{"compound": "ScTi9N9", "space_group": "P-1, No. 2", "system": "dilute Ca dopant", "method": "DFT (PBEsol)", "heat of solution of Ca on Sc's site [eV]": 1.06, "heat of solution of Ca on Sc's site at saturation [eV]": 1.06, "change of volume by one atom of Ca on Sc's site [Å³]": 3.7}